Calculations on KNaMnH6 in P4/nmm with rMGGAC yield a magnetic moment per atom of 0.33 μB per atom. With PBEsol, we obtain for NiAgIr6 in P4/mmm a magnetic moment per atom of 0.28 μB per atom. Calculations on Ni4ZnO8 in R-3m with r2SCAN-L yield a magnetic moment per atom of 0.14 μB per atom. With r2SCAN+rVV10, we obtain for CrNiF6 in R-3 (-3% biaxial strain in the (0001) plane, other dimensions held) a magnetic moment per atom of 0.00 μB per atom.